Computed values

Mg2Ga2S2Se3 [P-3m1], ultrathin sheet, 1 layer by r2SCAN+rVV10 => valence band maximum below the vacuum level 5.13 eV
CaY5Ru4(101) [P4/mmm], 10.0 Å film by optB88-vdW => DOS within ~0.2 eV of EF 0.971 states/eV per atom
Au3Ag2In2(001) [P-1], 19.8 Å film by DFT-r2SCAN (remark: doubtful) => DOS within ~0.2 eV of EF 0.335 states/eV per atom
Ga13CN [R3m] by DFT-r2SCAN => volume per atom 19.2 Å³ per atom
Au2InSn [Pmmn] by DFT-HSE06 => DOS within ~0.2 eV of EF 0.287 states/eV per atom
CsMgAgSe2 [C2/m], neutral Ag-on-Mg antisite, 30-atom cell, from the pure elements by DFT-r2SCAN => E_f 3.31 eV
Ca3Pt4Si2 [C2/m] by DFT-PBEsol => elastic Debye temperature θD 229.9 K
MgSc3Au2 [P4/mmm], (101) surface, 13.0 Å film by HISS => DOS within ~0.2 eV of EF 0.653 states/eV per atom
LaPdNiGe2(100) [P4/nmm], 6.3 Å film by optB86b-vdW => vacuum work function 3.96 eV
Nb5Ir4Rh(101) [P4/mmm], 5.6 Å film by DFT-HSE06 => calculated band gap Eg 0.00 eV
CdI2-type HfTe2 by rev-vdW-DF2 => DOS within ~0.2 eV of EF 0.286 states/eV per atom, mean Fermi velocity ⟨vF⟩ 4.593 10⁵ m/s
FrLuS2 [R-3m], (11-20) surface, 6.0 Å film by r2SCAN+SOC => surface energy σ 0.62 J/m2
ZrAu2 [I4/mmm] by HISS => calculated band gap Eg 0.00 eV
Mg2Pb3S5 [C2/m], neutral S-on-Pb antisite (site 2 of 2), 40-atom cell, from the pure elements by DFT-HSE06 (remark: doubtful: it includes the strain energy of another functional's geometry) => E_f 2.23 eV
In5Al2PAs6 [Imm2], neutral H_i, 28-atom cell by r2SCAN+rVV10 (remark: doubtful: the moment doesn't fit the electron count, so bands are partly filled on this k-mesh) => total spin magnetic moment of the cell 0.661 μB, largest local magnetic moment (spin contribution) 0.037 μB
Na2ScAgF6 [R3], H substituting for F (4-fold site), 1 in 24 by DFT-PBEsol => energy of substitution 3.90 eV
CaRhSi [P4/nmm] by MACE-MPA-0 (machine-learned potential) => volume per atom 19.9 Å³ per atom
B2 NiAl [Pm-3m], vanadium substituting for nickel, 1 in 16 by PET-OMat-S (machine-learned potential) => energy of substitution 1.77 eV
WSn3S5Se3 [Cm], neutral W-on-Sn antisite (next to 5 S and 1 Se), 24-atom cell, from the pure elements by DFT-PBEsol => E_f -0.60 eV
K2Li2RhO4 [C2/m], Na substituting for Li, 25% Na by DFT-PBEsol => total spin magnetic moment of the cell 2 μB, largest local magnetic moment (spin contribution) 0.523 μB
TaW3Se5Te3 [P3m1] by r2SCAN+rVV10 => lattice parameter a 3.422 Å, unit-cell parameter c 26.97 Å
β-PbO [Pbcm] by SevenNet-l3i5+D3(BJ) (machine-learned potential) => E_form -1.15 eV/atom; vs experiment: formation enthalpy -217.3 kJ/mol, or -1.126 eV/atom (massicot (yellow), 298.15 K)
Sr5Tl3 [Fmmm], neutral V_Tl (site 1 of 3), 32-atom cell by DFT-PBEsol => DOS within ~0.4 eV of EF 1.111 states/eV per atom
AuIn2SnBi(11-20) [P3m1], 4.5 Å film by DFT-r2SCAN => nearest-neighbor distance averaged over all atoms 2.888 Å, z_max − z_min of the slab's atomic positions 3.394 Å, minimum atomic pair distance r_min 2.744 Å